{"compound": "H-adatom-decorated Ti_W in isolated 1L 2H-WS2", "method": "dielectric-dependent range-separated hybrid r2SCAN", "lowest-energy charge state for a mid-gap Fermi level [e]": -1, "largest stable q (signed) [e]": 1, "most negative thermodynamically stable charge [e]": -1}
{"compound": "freestanding monolayer 2H-WSe2 under 4% biaxial tension with one Se vacancy", "method": "hybrid DFT (HSE06)", "remark": "a charge is only barely stable", "lowest-energy charge state for a mid-gap Fermi level [e]": 0.00, "largest stable q (signed) [e]": 0.00, "most negative thermodynamically stable charge [e]": -1}
{"compound": "substitutional Re on the Mo site in freestanding 2H-MoSe2 monolayer", "method": "r2SCAN+rVV10", "lowest-energy charge state for a mid-gap Fermi level [e]": 1}
{"compound": "Hf_Mo+V_S defect complex in free-standing 2H-MoS2 single layer", "method": "dielectric-dependent range-separated hybrid r2SCAN", "lowest-energy charge state for a mid-gap Fermi level [e]": -1, "largest stable q (signed) [e]": 1, "most negative thermodynamically stable charge [e]": -2}
{"compound": "substitutional Mo on the B site (Mo_B) in freestanding monolayer h-BN", "method": "hybrid DFT (HSE06)", "lowest-energy charge state for a mid-gap Fermi level [e]": 0.00, "largest stable q (signed) [e]": 1, "most negative thermodynamically stable charge [e]": -1}